Simulation summary

Compound	System	Method	Remark	Energy of the parent bulk crystal relative to the bulk monoclinic (P21/c) phase [meV per cation]
a free-standing (111) film of 4 cation layers cut from cubic (Fm-3m) HfO2	bare, held to its symmetry	r2SCAN on r2SCAN+rVV10 geometries	not checked against measurements	233.2
a free-standing (101) film of 3 cation layers cut from non-polar orthorhombic (Pbcn) Hf0.5Zr0.5O2	indexed on a 4.9 × 5.7 × 5.2 Å cell, Hf and Zr in alternate planes, bare	r2SCAN on r2SCAN+rVV10 geometries	not checked against measurements	107.4
free-standing (100) slab of tetragonal (P42/nmc) ZrO2 with 8 cation layers	top and bottom surfaces each with 1 O swapped for as many NH per 37 Å², Miller indices of the 3.6 × 3.6 × 5.2 Å cell	r2SCAN+rVV10	not checked against measurements	60.9